{"formula": "TaN", "sg": "P-62m", "case": "at 4 GPa", "xc": "HSE06", "remark": "without LO-TO splitting", "highest optical phonon frequency at Γ [cm⁻¹]": 728}
{"formula": "AuFe2Zn", "sg": "P4/mmm", "xc": "optB88-vdW", "remark": "without LO-TO splitting", "highest optical phonon frequency at Γ [cm⁻¹]": 255}
{"formula": "Ba2IrO3", "sg": "Immm", "xc": "HSEsol", "remark": "without LO-TO splitting", "highest optical phonon frequency at Γ [cm⁻¹]": 746}
{"formula": "LuMgNO", "sg": "P4/mmm", "xc": "PBEsol", "remark": "without LO-TO splitting", "highest optical phonon frequency at Γ [cm⁻¹]": 519}